Calculated properties

Formula; Symmetry; System; Theory; Result
hexagonal CsBrCl2; P6_3/mmc; -; PBEsol+D4; volume per atom 47.8 Å³/atom
tetragonal FeMn4; I4/m; at 8 gigapascals; DFT (r2SCAN); "N(E) within ~0.4 eV of E_F 0.847 states/eV per atom; highest zone-center phonon frequency of the computed cell 313.1 cm-1; maximum local spin moment 3.218 μ_B"
rhombohedral YCoH6; R-3m; -; DFT (PBEsol); CBM effective mass 0.68 m_e
hexagonal Ba5SrB2P2O6; P-6m2; -; MACE-MPA-0 (machine-learned potential); volume per atom 21.7 Å³/atom
LuSc3N4; P-43m; -; r²SCAN-L; reciprocal of the direction-averaged inverse hole effective mass 1.739 m_e
trigonal La2N; P-3m1; -; optB88-vdW; "N(E) within ~0.2 eV of E_F 0.954 states/eV per atom; mean Fermi velocity ⟨v_F⟩ 3.302 10⁵ m/s"
cubic ZrAuGa; F-43m; -; DFT (LDA); volume per atom 19.6 Å³/atom
tetragonal TiZn2Sb; I-4m2; fixed ZrZn2Sb cell; M06-SX; "N(E) within ~0.2 eV of E_F 0.321 states/eV per atom; mean Fermi velocity ⟨v_F⟩ 6.540 10⁵ m/s"